First-principles data

PBEsol predicts that MgNi3O4 (R-3m) (at 1.5 GPa) has a magnetic moment per atom of 0.00 μ_B/atom.

PBE+D3(BJ) predicts that YVSe₂Te₂ (P6̄m2, hexagonal) (cell parameters taken from ScVSe₂Te₂) has a magnetic moment per atom of 0.20 μ_B/atom.

r2SCAN gives CdCu₃SnSiO₈ (R3m, rhombohedral) ((0001)-plane biaxial strain: -3%) a magnetic moment per atom of 0.21 μ_B/atom.

rVV10+U gives InBiCr₂O₆ (R3, rhombohedral) a magnetic moment per atom of 0.60 μ_B/atom.